First-principles data

G0W0 from r2SCAN, before the exciton predicts that PtSnO4 (space group P2/m) has a calculated E_g (G0W0, no excitonic correction) of 1.19 eV.
G0W0 from r2SCAN, before the exciton predicts that diboron trisulfide (space group P2_1/c) has a calculated E_g (G0W0, no excitonic correction) of 3.56 eV.
G0W0 from r2SCAN, before the exciton predicts that magnetoplumbite-type barium hexagallate has a calculated E_g (G0W0, no excitonic correction) of 4.92 eV.
G0W0 from r2SCAN, before the exciton gives SrIn12O19 (space group P63/mmc) a calculated E_g (G0W0, no excitonic correction) of 2.16 eV.
G0W0 from r2SCAN, before the exciton predicts that lithium tellurate (space group P2_1/c) has a calculated E_g (G0W0, no excitonic correction) of 5.30 eV.
G0W0 from r2SCAN, before the exciton predicts that silver titanate (space group C2/c) has a calculated E_g (G0W0, no excitonic correction) of 2.64 eV.
G0W0 from r2SCAN, before the exciton predicts that Mg1 Se8 Zn7 (space group F-43m) has a calculated E_g (G0W0, no excitonic correction) of 2.81 eV.
G0W0 from r2SCAN, before the exciton gives Ba1 Ca1 Sn1 (space group Pnma) a calculated E_g (G0W0, no excitonic correction) of 0.75 eV.
G0W0 from r2SCAN, before the exciton predicts that rubidium bromate (space group R3m) has a calculated E_g (G0W0, no excitonic correction) of 7.02 eV.
G0W0 from r2SCAN, before the exciton predicts that Al4 Cd1 S1 Sb4 (space group Cm) has a calculated E_g (G0W0, no excitonic correction) of 2.06 eV.
G0W0 from r2SCAN, before the exciton predicts that Br4 Cs1 Nb1 S1 (space group C2) has a calculated E_g (G0W0, no excitonic correction) of 3.75 eV.
G0W0 from r2SCAN, before the exciton gives Mg3TeO6 (space group R-3) a calculated E_g (G0W0, no excitonic correction) of 6.41 eV.
G0W0 from r2SCAN, before the exciton gives pyrite-type MgSe2 (space group Pa-3) a calculated E_g (G0W0, no excitonic correction) of 3.26 eV.
G0W0 from r2SCAN, before the exciton predicts that O7 Ti2 Tl2 (space group C2/m) has a calculated E_g (G0W0, no excitonic correction) of 3.22 eV.
G0W0 from r2SCAN, before the exciton gives Zn2TaN3 (space group Cmc21) a calculated E_g (G0W0, no excitonic correction) of 3.64 eV.
G0W0 from r2SCAN, before the exciton gives B1 La1 N2 (space group P-1) a calculated E_g (G0W0, no excitonic correction) of 3.61 eV.
G0W0 from r2SCAN, before the exciton predicts that Au1 O6 Sr2 Ta1 (space group P2_1/m) has a calculated E_g (G0W0, no excitonic correction) of 2.67 eV.
G0W0 from r2SCAN, before the exciton gives thortveitite-type indium germanate a calculated E_g (G0W0, no excitonic correction) of 4.56 eV.
G0W0 from r2SCAN, before the exciton gives thallium(I) arsenate (space group P6_3) a calculated E_g (G0W0, no excitonic correction) of 4.22 eV.
G0W0 from r2SCAN, before the exciton predicts that 3R-AgScO2 has a calculated E_g (G0W0, no excitonic correction) of 3.74 eV.
G0W0 from r2SCAN, before the exciton predicts that Ga1 In3 O6 (space group R-3) has a calculated E_g (G0W0, no excitonic correction) of 3.30 eV.
G0W0 from r2SCAN, before the exciton predicts that O2 Rb1 Tl1 (space group R-3m) has a calculated E_g (G0W0, no excitonic correction) of 2.14 eV.
G0W0 from r2SCAN, before the exciton gives β-silicon nitride a calculated E_g (G0W0, no excitonic correction) of 6.74 eV.
G0W0 from r2SCAN, before the exciton predicts that β-calcium nitride has a calculated E_g (G0W0, no excitonic correction) of 1.87 eV.
G0W0 from r2SCAN, before the exciton predicts that Mg3 Se4 Zn1 (space group P-43m) has a calculated E_g (G0W0, no excitonic correction) of 4.01 eV.
G0W0 from r2SCAN, before the exciton gives As1 Cs1 F4 O1 (space group P2_1/c) a calculated E_g (G0W0, no excitonic correction) of 8.62 eV.
G0W0 from r2SCAN, before the exciton predicts that C1 La1 O1 (space group C2/m) has a calculated E_g (G0W0, no excitonic correction) of 5.12 eV.
G0W0 from r2SCAN, before the exciton gives Rb2TeO4 (space group P21/c) a calculated E_g (G0W0, no excitonic correction) of 5.08 eV.